Simulation summary

According to DFT-LDA, CdSiN2 (I-42d) (+1.2% biaxial strain in the (001) plane) (remark: without LO-TO splitting) has a top zone-centre optical mode of 904 1/cm. According to PET-MAD-S 1.6 (machine-learned potential), Sc₄InAl₃N₈ (R3m, no. 160) has a lowest optical phonon frequency at Γ (imaginary shown as negative) of 77.90 1/cm, a lattice thermal conductivity at room temperature, averaged over x, y and z of 8.420 W/m·K, a κ_lat ⊥ c at room temperature of 8.981 W/m·K, a lattice thermal conductivity parallel to c (300 K) of 7.299 W/m·K and a lattice thermal conductivity (κxx + κyy + κzz)/3 at room temperature with one isotope per element of 8.423 W/m·K. According to PET-OMat-S (machine-learned potential), L12 PdAu₃ (Pm3̄m, no. 221) has an E − E(Pmm2) of -28.04 meV/atom. According to r2SCAN meta-GGA, Ba₂AlSbO₆ (Fm3̄m, no. 225) has a mean atomic volume of 13 Å3/atom. According to DFT-LDA, Mg2SSe (P-4m2) (-2.4% uniaxial strain along [001]) has an energy difference ΔE with respect to the unstrained lattice of 1.015 meV/atom and a uniaxial stress (+ tensile, − compressive) of -0.535 GPa. At the rVV10 level, HOF (P2₁2₁2₁, no. 19) (remark: doubtful: two programs disagree under rVV10) shows a mean atomic volume of 9 Å3/atom. According to r²SCAN+D3(BJ)-ATM+SOC, Ag₃TaSSe₃ (R3m, no. 160) has a calculated minimum direct energy gap of 2.315 eV. According to EAM (force field), Pt2Ag3 (R-3m) has a stiffness matrix element C44 of 36.53 GPa, a νH of 0.359, an isotropic aggregate VP of 3.844 km s⁻¹, a transverse sound velocity vt of the polycrystalline aggregate of 1.800 km s⁻¹ and a Debye temperature ΘD from the average sound velocity of 241.4 K. According to r2SCAN meta-GGA, MgFeF₆ (R3̄, no. 148) (+0.8% (0001) biaxial strain) (remark: doubtful: two programs disagree under PBEsol) has a lattice parameter a of 5.070 Å and a lattice parameter c of 13.17 Å. According to DFT (PBEsol), Cu₂Al (Fm3̄m, no. 225) has a mean atomic volume of 15 Å3/atom. At the DFT (PBEsol) level, TiTa₃V₂N₆ (R32, no. 155) shows a N(E) within ~0.4 eV of EF of 0.352 states/eV per atom, a VRH shear modulus G of 206.5 GPa, a Hill Young's modulus EH of 514.8 GPa, a stiffness matrix element C11 of 630.7 GPa, a stiffness matrix element C12 of 202.6 GPa and a stiffness matrix element C13 of 172.0 GPa. According to MACE-MPA-0 (machine-learned potential), GaAl₃P₃As (R3m, no. 160) has a formation enthalpy of -0.5 eV atom⁻¹. At the r2SCAN meta-GGA level, AgScSe2 (I-42d) (remark: without LO-TO splitting) shows a top zone-centre optical mode of 281 1/cm. At the SCAN level, TaTiSi₄ (F222, no. 22) (remark: doubtful: it includes the strain energy of another functional's geometry) shows an alloy formation enthalpy from the Fddd parent compounds TiSi₂ and TaSi₂ of -20.80 meV/atom. According to PBEsol0, baria (BaO) (P4₂/mnm, no. 136) has a calculated minimum direct energy gap of 3.777 eV. In experiments on BaO (NaCl type, Fm-3m), the smallest direct gap is 3.98 eV (single crystal, 2 K, direct gap at X point). According to DFT (PBEsol), Y₃AgZn₂ (P4/mmm, no. 123) has a mean atomic volume of 22 Å3/atom. At the HSE06 hybrid DFT level, BaVN3 (Cmcm) (at 8 GPa) (remark: doubtful) shows a calculated minimum direct energy gap of 0.430 eV. At the TASK level, Mg₆ZnO₇ (I4/mmm, no. 139) (under biaxial strain of +2.4% in the (110) plane, other dimensions fixed) shows a calculated minimum direct energy gap of 5.234 eV. At the r2SCAN meta-GGA level, Ga₂Al₃Sb₅ (R3m, no. 160) (at p = 4 GPa) (remark: doubtful) shows a static dielectric constant κ of 12. At the HSE06 hybrid DFT level, AlGaSb₂ (P4̄m2, no. 115) (remark: doubtful: it includes the strain energy of another functional's geometry) shows an alloy formation enthalpy from the F4̄3m parent compounds GaSb and AlSb of 2.010 meV/atom. At the PET-MAD-S 1.6+D3(BJ) (machine-learned potential) level, AgGa₃As₂Se₂ (P4̄m2, no. 115) (+1.2% (110) biaxial strain) (remark: without LO-TO splitting) shows a top zone-centre optical mode of 273 1/cm. At the DFT-LDA level, ZrRuGa (Imma, no. 74) shows a N(E) within ~0.2 eV of EF of 1.016 states/eV per atom. According to rVV10, CrRh3 (Pm-3m) has a lowest optical phonon frequency at Γ (imaginary shown as negative) of 159.0 1/cm. At the PET-OMat-S (machine-learned potential) level, Na₂SrPbI₆ (R3, no. 146) shows a stiffness matrix element C44 of 6.81 GPa, a νH of 0.327, an isotropic aggregate VP of 2.267 km s⁻¹, a transverse sound velocity vt of the polycrystalline aggregate of 1.149 km s⁻¹ and a Debye temperature ΘD from the average sound velocity of 109.2 K.